DFT results

Fe3Zn [R-3m]; optPBE-vdW; density of states N(E) averaged over approximately EF ± 0.2 eV 1.098 states/eV per atom; mean carrier speed at the Fermi energy 2.514 10⁵ m/s; spin polarization near EF 12.24 %; largest local magnetic moment (spin contribution) 1.650 Bohr magnetons; magnetocrystalline anisotropy energy (positive for an easy axis) -0.047 meV per atom; MAE density (easy axis if positive) -0.656 MJ/m³
Au4YLa3Ge4 [C2/m, no. 12]; BLYP; density of states N(E) averaged over approximately EF ± 0.4 eV 0.476 states/eV per atom